1. one H2 molecule on free-standing graphene with a 21.8° tilt boundary of pentagons and heptagons: transition-state theory on HSE06-D3(BJ) on r²SCAN+rVV10 geometries (remark: not checked against measurements; rough, by a factor of ten or more; no tunnelling) log10 of the through-sheet barrier-crossing rate (s⁻¹ per pore, from the gas phase at 1 bar, 25 °C) -123.9, log10 of the through-sheet barrier-crossing rate (s⁻¹ per pore, from the gas phase at 1 bar, 400 °C) -51.5